According to HSE, Mg8Mn3O11 (R-3m) has a computed direct band gap of 4.12 eV.
According to r2SCAN+U shifted to the HSE06 gap, CsFeCr2O8 (P-3) has a photon energy at which the direct absorption coefficient reaches 1 μm⁻¹ of 3.48 eV, a computed absorption threshold measured from the band-gap energy of 0.22 eV, a photon energy at which the direct absorption coefficient reaches 10 μm⁻¹ of 3.68 eV, a 589 nm absorption coefficient due to k-conserving transitions of 0.00 per μm and an ideal solar cell efficiency for a 0.5 μm thick absorber with direct absorption only of 1.5 %.
According to r²SCAN, W2RhIr5 (Amm2) has a C11 of 698 GPa, a C12 of 223 GPa, a C13 of 230 GPa, a C22 of 657 GPa, a C23 of 215 GPa and a C33 of 647 GPa.
According to r2SCAN+U, Na2MgCrF7 weberite has a b-axis hole effective mass of 9.8 mₑ, a c-axis hole effective mass of 17 mₑ and a hole eff. mass (a direction) of 18 mₑ.